[r2SCAN+rVV10] Q³ α-cristobalite SiO₂(101) surface (4.9 SiOH nm⁻²), band of the skeletal bend at C bonded to O and Ru (mixed with the symmetric Ru-C stretch of C bonded to O and Ru; skeletal bend at Ru bonded to six C and O; the 2nd highest in wavenumber of 3 such; one mode per cell) at the reacting site after the step Ru(chd)(CO)3 → Ru(chd)(CO)2* + CO (chd = 1,3-cyclohexadiene), cell area 1.6 nm² (remark: not checked against measurements; the product may have lower forms): IR intensity per cell with the field normal to the surface = 0.0 km/mol
[DFT-HSE06] monoclinic hafnium oxide [P2₁/c], substitutional Ba on the Hf site complexed with Cu in an interstitial position, most stable geometry for each charge state (remark: not checked against measurements): charge-state -1 relaxation volume, Fermi level pinned to the valence band edge = 23.2 Å³, relaxation volume at charge -1, Fermi level at the bottom of the conduction band = 23.1 Å³, strain derivative of the defect formation energy, dE_f/dε, for biaxial tension in the (001) plane, q = -1, E_F at the VBM = -526 meV/%, strain derivative of the defect formation energy under uniaxial tension along [100], charge state -1, Fermi level at the VBM = -190 meV/%